Calculated properties

Calculations on VPd<sub>3</sub> in Pm-3m with DFT (LDA) yield a density of states within about 0.2 eV of the Fermi energy of 1.193 states/eV per atom, a degree of spin polarisation around E<sub>F</sub> of 90.00 % and a maximum site-projected spin moment of 1.220 μ_B. With vdW-DF, we obtain for GaAl3BSb5 in R3m a density of states within about 0.2 eV of the Fermi energy of 0.035 states/eV per atom. With BLYP, we obtain for Ca<sub>6</sub>Mg<sub>2</sub>CN in P4/mmm (2 GPa) a density of states within about 0.2 eV of the Fermi energy of 0.922 states/eV per atom. Calculations on Pd<sub>4</sub>Ag<sub>5</sub> in Immm (ε<sub>biax</sub> = +1.5% in the (100) plane) with DFT-HSE06 yield a density of states within about 0.2 eV of the Fermi energy of 0.237 states/eV per atom, a total energy per atom referenced to zero strain of 4.349 meV per atom and a half-trace of the in-plane stress tensor (compression negative) of 2.584 GPa. Calculations on BaEuCu<sub>2</sub>Se<sub>2</sub>F<sub>2</sub> in P4mm ((001)-plane biaxial strain: +2%, cell clamped out of plane) with DFT-PBEsol yield a density of states within about 0.2 eV of the Fermi energy of 1.121 states/eV per atom, a degree of spin polarisation around E<sub>F</sub> of 99.28 %, a maximum site-projected spin moment of 6.634 μ_B, a total energy per atom referenced to zero strain of 5.960 meV per atom and a half-trace of the in-plane stress tensor (compression negative) of 2.813 GPa. Calculations on Ta<sub>7</sub>Pd in Pm-3 with vdW-DF-cx yield a density of states within about 0.2 eV of the Fermi energy of 1.160 states/eV per atom. With TM, we obtain for Fe<sub>2</sub>Co in P-3m1 ((0001)-plane biaxial strain: +2.4%, cell clamped out of plane) a density of states within about 0.2 eV of the Fermi energy of 0.491 states/eV per atom, a Fermi-surface average of v<sub>F</sub> of 5.062 10⁵ m/s, a degree of spin polarisation around E<sub>F</sub> of -38.54 % and a maximum site-projected spin moment of 2.589 μ_B. Calculations on Mo<sub>5</sub>Co<sub>3</sub>Ni<sub>2</sub> in Cm (10 GPa) with DFT-PBEsol yield a density of states within about 0.2 eV of the Fermi energy of 1.071 states/eV per atom. With rMS-RPBEl, we obtain for Ir<sub>7</sub>Ga in Fm-3m (remark: doubtful) a density of states within about 0.2 eV of the Fermi energy of 0.784 states/eV per atom. Calculations on LaIrGe3 in I4mm with DFT-r2SCAN yield a density of states within about 0.2 eV of the Fermi energy of 0.287 states/eV per atom. Calculations on YSe in F-43m with DFT-r2SCAN yield a density of states within about 0.2 eV of the Fermi energy of 0.537 states/eV per atom, a Fermi-surface average of v<sub>F</sub> of 5.646 10⁵ m/s, a G<sub>Hill</sub> of 8.91 GPa, a Hill Young's modulus E<sub>H</sub> of 25.37 GPa, an energy difference ΔE vs. the rock salt (B1) structure of 414.2 meV per atom and a Poisson's ratio ν<sub>H</sub> in the Hill approximation of 0.423. Calculations on Cd<sub>3</sub>Zn<sub>2</sub>Se<sub>3</sub>Te<sub>2</sub> in R3m (1 GPa) with DFT-PBEsol yield a density of states within about 0.2 eV of the Fermi energy of 0.284 states/eV per atom. Calculations on NbTa<sub>2</sub>W<sub>5</sub> in Pm with r²SCAN+SOC yield a density of states within about 0.2 eV of the Fermi energy of 0.486 states/eV per atom. Calculations on Hf<sub>3</sub>Pt<sub>2</sub>NiAl<sub>3</sub> in P-62m with DFT-PBEsol yield a density of states within about 0.2 eV of the Fermi energy of 0.286 states/eV per atom. Calculations on δ-WN in P-6m2 with DFT-PBEsol yield a density of states within about 0.2 eV of the Fermi energy of 0.503 states/eV per atom, a Fermi-surface average of v<sub>F</sub> of 7.236 10⁵ m/s, a G<sub>Hill</sub> of 185.9 GPa, a Hill Young's modulus E<sub>H</sub> of 484.2 GPa, an energy difference ΔE with respect to the Pnma phase of 112.5 meV per atom and a Poisson's ratio ν<sub>H</sub> in the Hill approximation of 0.302. Measurements on WN (phase not stated) find a Young's modulus of 390 GPa (single crystal). Calculations on Cr5Ga2C3 in R-3m with DFT-r2SCAN yield a density of states within about 0.2 eV of the Fermi energy of 0.626 states/eV per atom, a degree of spin polarisation around E<sub>F</sub> of 32.70 % and a maximum site-projected spin moment of 1.966 μ_B. Calculations on Sr2InBi5 in Cmmm (+6.75% shear strain between [100] and [010]) with DFT-HSE06 (remark: doubtful) yield a density of states within about 0.2 eV of the Fermi energy of 0.453 states/eV per atom and a total energy per atom referenced to zero strain of 13.20 meV per atom. Calculations on TiNi<sub>7</sub> in P-6m2 with PBEsol+SOC (remark: doubtful) yield a density of states within about 0.2 eV of the Fermi energy of 1.530 states/eV per atom. Calculations on VWSiC3 in P3m1 with DFT-PBEsol yield a density of states within about 0.2 eV of the Fermi energy of 0.452 states/eV per atom. Calculations on Ba2CaReO6 in I4/m with DFT-r2SCAN yield a density of states within about 0.2 eV of the Fermi energy of 0.499 states/eV per atom. Calculations on MgCoCuZn in Pmmm with DFT-r2SCAN (remark: doubtful: a missing or small moment may come from starting with too little spin, or none) yield a density of states within about 0.2 eV of the Fermi energy of 0.502 states/eV per atom and a Fermi-surface average of v<sub>F</sub> of 3.547 10⁵ m/s. With DFT-HSE06, we obtain for OsSnPb in Ima2 a density of states within about 0.2 eV of the Fermi energy of 0.612 states/eV per atom. With r²SCAN-L, we obtain for Cd<sub>6</sub>Au in R-3 a density of states within about 0.2 eV of the Fermi energy of 0.294 states/eV per atom. Calculations on Mn6NiBi2 in P-62m with HISS yield a density of states within about 0.2 eV of the Fermi energy of 0.149 states/eV per atom and a maximum site-projected spin moment of 4.605 μ_B.